HSE06+D3 predicts that strontium chloride (R3̄m, #166) has a calculated smallest direct gap of 6.493 eV, a shear modulus (Hill average) of 6.89 GPa, a Young's modulus (Hill average) of 18.06 GPa, an elastic constant C11 of 37.88 GPa, an elastic constant C12 of 11.52 GPa and an elastic constant C13 of 13.25 GPa. As measured, SrCl2 (Fm-3m) has a band gap of 7.5 eV. As measured, SrCl2 (fluorite, Fm-3m) has a shear modulus of 14.69 GPa (300 K, Hill average from single-crystal constants, resonance).

rev-vdW-DF2 predicts that Ga2 S5 Zn2 (P6₃/mmc, #194) has a calculated smallest direct gap of 0.843 eV.

r2SCANh predicts that Rh1 Sn1 Te1 (P2₁/c, #14) has a calculated smallest direct gap of 0.837 eV.

HSE predicts that Zn3CdSi4As6Sb2 (P1) has a calculated smallest direct gap of 1.347 eV.

GW (G0W0@HSE06) gives Al2TeSe (P3m1) a calculated smallest direct gap of 2.731 eV.

HSE predicts that Ba2 O6 Pb1 W1 (C2/m, #12) (keeping the Ba₂CaWO₆ lattice) has a calculated smallest direct gap of 2.457 eV.

optPBE-vdW predicts that Ge5 S1 Te4 (C2/m, #12) has a calculated smallest direct gap of 0.329 eV.

GW (G0W0@r2SCAN) predicts that Ag4Ge2S4TeSe (Cm) (+2% biaxial strain in the (001) plane, other dimensions held) has a calculated smallest direct gap of 1.251 eV.